Simulation summary

| Formula | Symmetry | Case | Functional | Remark | Highest zone-center phonon [cm-1] |
|---|---|---|---|---|---|
| Li2GeMoN4 | I-4 | - | GGA-PBEsol | without LO-TO splitting | 912 |
| BaScGeF | P4/nmm | on the lattice of BaAlGeF | GGA-PBEsol | without LO-TO splitting | 284 |